| crystal | symmetry | system | method | theoretical band gap [eV] |
|---|---|---|---|---|
| ordered Ge₀.₅Si₀.₅C | R3m, #160 | under 20 GPa | DFT-HSE06 | 0.91 |